{"compound": "Bi₂AlSe₂BrCl₄", "space_group": "P1̄", "system": "(101) surface, terminated by half a plane of Br over Cl", "method": "r2SCAN+rVV10", "average surface formation energy [J m⁻²]": 0.18, "directionally averaged mean tensile surface stress f [N/m]": 0.1}
{"compound": "SrIn₂Se₄", "space_group": "Fddd", "system": "(010) surface, terminated by half a plane of Sr over Se, In₂Se₂, Se and Sr", "method": "r2SCAN+rVV10", "average surface formation energy [J m⁻²]": 0.57, "position of filled surface states above the valence band edge [eV]": 0.44, "directionally averaged mean tensile surface stress f [N/m]": -0.2}
{"compound": "antiperovskite Y₃SnC", "system": "(111) surface, terminated by Y₃Sn over C", "method": "DFT-r2SCAN", "work function φ [eV]": 3.57}
{"compound": "Cu2BeGeS4", "space_group": "I-42m", "system": "(101) surface, ending in half a plane of Be over S", "method": "DFT-r2SCAN", "isotropic surface stress f (tensile positive) [N/m]": -1.0}
{"compound": "inverse perovskite Ba3PbO", "space_group": "Pm-3m", "system": "(111) surface, ending in Ba3Pb over O", "method": "r2SCAN+rVV10", "work function φ [eV]": 2.75}
{"compound": "C15 HfW₂", "system": "(100) surface, terminated by half a plane of W over Hf", "method": "DFT-r2SCAN", "work function φ [eV]": 3.99}
{"compound": "HfO2", "system": "Si migration by the interstitial mechanism, polar orthorhombic, charge 0", "method": "RPA+ on r2SCAN's orbitals", "remark": "this method missed its lab check", "E_m along [0 0 1] [eV]": 1.45}
{"compound": "AcZnI", "space_group": "P3̄m1", "method": "DFT-HSE06", "calculated monolayer energy gap [eV]": 0.16}
{"compound": "stannite Cu2ZnSiS4", "space_group": "I-42m", "system": "Al on Zn's site", "method": "r2SCAN with HSE06 band edges", "emission linewidth at 300 K for hole capture by the 0 charge state [eV]": 0.29}
{"compound": "ScAs₀.₇₅V₀.₂₅O₄", "space_group": "I4₁/amd", "system": "substitutionally disordered alloy", "method": "DFT-r2SCAN", "formation enthalpy [eV/atom]": -2.64}
{"compound": "Na₂(NH₃)₂B₁₂H₁₂", "space_group": "P3̄m1", "system": "(101̄0) surface, terminated by H over H and NaN, from the bulk band edges", "method": "r2SCAN+rVV10", "conduction band minimum below the vacuum level [eV]": 1.28}
{"compound": "NbSeCl₃", "space_group": "P2/c", "system": "bromine-on-chlorine substitution, 4g (0.36, 0.29, 0.07), in the defect's most favourable growth limit", "method": "r2SCAN+rVV10 with HSE06 band edges", "formation energy with the Fermi level at midgap [eV]": 0.41}
{"compound": "La₂TiO₅", "space_group": "Pnma", "system": "hydrogen at an interstitial site, at the defect's most favorable μ limit", "method": "r2SCAN with HSE06 band edges", "formation energy in the +1 charge state with the Fermi level at the valence band maximum [eV]": -1.99, "formation energy in the -1 charge state with the Fermi level at the valence band maximum [eV]": 4.64}
{"compound": "IrBrCl₂", "space_group": "C2/m", "method": "r2SCAN+rVV10", "monolayer electron affinity [eV]": 4.00, "monolayer thickness t (top to bottom atomic plane) [Å]": 2.78, "center-to-center distance between adjacent layers in the bulk [Å]": 5.74, "shortest interatomic distance between layers [Å]": 3.62}
{"compound": "Ba5SrO6", "space_group": "C2/m", "system": "La on Sr's site", "method": "r2SCAN with HSE06 band edges", "remark": "Its formation energy is below zero at every Fermi level, so either the crystal takes up this defect in bulk, or a competing phase that would limit it isn't listed", "(+/0) thermodynamic transition level above the valence band edge [eV]": 3.48, "(+/0) thermodynamic transition level below the conduction band edge [eV]": 0.00}
{"compound": "hexagonal GeO₂", "system": "complex formed by an yttrium-on-germanium substitution and an aluminum-on-germanium substitution", "method": "DFT-HSE06", "remark": "Al_Ge–Y_Ge can rearrange into a lower defect", "metastable (+/0) thermodynamic transition level above the valence band edge [eV]": 0.10, "metastable (+/0) thermodynamic transition level below the conduction band edge [eV]": 5.37}